First-principles data

## CuCd2InSe4 [I-42m]
r2SCAN+rVV10 results
ρ_calc: 5.69 g/cm3
decomposition energy ΔEd (compound minus competing phases): 8 meV atom⁻¹
cohesive energy (E_coh): 3.15 eV per atom

## trigonal Ti2Mn4Al3 [P-3m1, trigonal], neutral Ti vacancy, in the titanium-rich limit
DFT (r2SCAN) results
formation enthalpy: 2.03 eV

## orthorhombic Pb24O23Te [Amm2, orthorhombic]
HSE06+D3 results
calculated bandgap energy: 1.93 eV

## MnP-type nickel monosilicide [Pnma, orthorhombic], (1 1 1) facet
RPBE results
remark: on (111), next to Ni and Si
dissociative chemisorption energy of H2 with fragments on neighbouring sites at the RPBE level: -0.46 eV